First-principles data

La2AlI2 (space group #164) by r²SCAN -> E_form -1.09 eV per atom
MgSi(013) (space group #11) by r²SCAN -> electron work function 4.25 eV
TiV2O7 (space group #2) by r²SCAN+U -> cell volume per atom 18.1 Å3/atom
Co2AlSi2(10-11) (space group #156), ISPIN = 1 by r²SCAN -> surface formation energy 1.85 J/m²
Sc3Rh4Sb3 (space group #44) by r²SCAN -> calculated band-gap energy 0.00 eV
SrSc2Se4 (space group #62), temperature: 300 by r²SCAN+rVV10 -> κL along c at 300 K (r2SCAN-BTE) 2.41 W/m·K
CuAu2NbTeSe3 (space group #8), temperature: 600, bands: hse06, carriers: electrons, doping: 19 by strained cells' levels (r²SCAN, without spin-orbit coupling) -> CBM deformation potential E_def 2.1 eV
ZnGa4P4S (space group #160) by HSE06 with spin-orbit coupling where it matters, over all directions -> CBM effective mass 0.39 m0
Mg3HgSb8 (space group #21) by r²SCAN+rVV10 -> K0 34 GPa
Li4Ag3Se (space group #63), spin-orbit: if heavy by phonons alone in r²SCAN, at 300 K -> ρph(300 K) from r2SCAN with any SOC correction 13.66 micro-ohm cm, r2SCAN electron mean free path at 300 K, including any spin-orbit correction 18.4 nm
Ca2Hf2OF12 (space group Cm) by HSE06 -> calculated band-gap energy 6.22 eV
silver(I) cyanate (AgOCN) (space group #11) by optB86b-vdW -> net spin moment 0.00 μB/atom
BiInS2 (space group Cmcm) by r²SCAN+rVV10 -> net spin moment 0.00 μB/atom
Li2Cu3Al (space group #194) by r²SCAN -> second-largest principal plasma energy ħω_p as a fraction of the largest 1, α_sol (flat surface) 21 %, visible light transmittance of a film 10 nm thick 38 %, −Re(ε)/Im(ε) at a wavelength of 800 nm 1.57, reflectance at 800 nm 83 %, absolute reflectance anisotropy between polarizations at 800 nm 3 points
RbInAs4 (space group #5) by HSE06 -> calculated band-gap energy 1.76 eV
Hf2ZrN (space group #65) by the bands' velocities (r²SCAN, with PBEsol's spin-orbit correction) -> plasma frequency (r2SCAN, with any SOC correction) 3.67 eV
ZnGa2GeP4 (space group I-4), temperature: 300 by r²SCAN -> κL along c at 300 K (r2SCAN-BTE) 56.14 W/m·K, r2SCAN gain in phonon thermal conductivity at 300 K with all elements monoisotopic 9.9 %
LiHf3S6 (space group P-3m1) by r²SCAN+rVV10 -> Drude plasma frequency for E ∥ b 3.35 eV, ħω_p,c 0.24 eV, free-carrier plasma frequency along the direction where it is highest 3.35 eV
V11SiO24 (space group #2) by r²SCAN+U -> highest magnetic moment on any atom 0.85 μB, saturation magnetic polarisation Js 0.37 T, energy advantage of parallel spin alignment over the best alternative arrangement 1 meV per magnetic atom
Mg13Se7S6 (space group #173) by r²SCAN -> rigidity modulus 19 GPa, Young's modulus 51 GPa
Ca2Zr3C2O3 (space group #166) by r²SCAN -> net spin moment 0.00 μB/atom
CoGaAl (space group #62) by r²SCAN, from the optical spectrum -> Drude plasma energy ħω_p 3.64 eV
Be5Te4Se (space group R3m) by r²SCAN+rVV10 -> cell volume per atom 21.3 Å3/atom
SnGeO3 (space group #148), carriers: holes by full matrix elements in PBEsol, on HSE06's bands -> mobility of holes computed using the full matrix elements 91 cm² V⁻¹ s⁻¹